Benchmark for NiAs-type MnSe

Lattice constant c
- calculated, DFT (PBE): 6.169 Å
- lab: 6.3 Å (NiAs type, powder, 4.2 K, neutron diffraction)

Lattice constant a
- calculated, DFT (PBE): 3.786 Å
- lab: 3.87 Å (NiAs type, powder, 4.2 K, neutron diffraction)